With HSE06, we obtain for a Si dangling bond (back-bonded to two Ge and one Si) near the HfO₂/SiO₂/Si₀.₇₅Ge₀.₂₅(001) interface with Si₀.₇₅Ge₀.₂₅ strained to Si (0.6 Å into the Si0.75Ge0.25 from interface 4, the lower (001) face of Si0.75Ge0.25 against SiO2, total charge -1, reaction: Si-H → H in one of that atom's back bonds) (remark: one path at one site in one model; the bonds that change differ from those named; this method missed its lab check) an energy of the final state relative to the neutral passivated site alone and an electron at the conduction edge of Si0.75Ge0.25 of 1.74 eV.